formula	symmetry	system	functional	minimum optical phonon frequency ω_min at the Γ point (imaginary modes negative) [cm^-1]
HfZrSn2S8	No. 12	-	MACE-MPA-0+D3(BJ) (machine-learned potential)	43.53
ScIn2GaN4	No. 156	-	GGA-PBEsol	64.85
In2PSb	No. 115	strained +2.4% in shear between [100] and [001]	PET-OMat-S (machine-learned potential)	50.15
S (sulfur)	No. 154	biaxial ε_∥ = +1.5%, (0001) plane	PBEsol+D3	29.22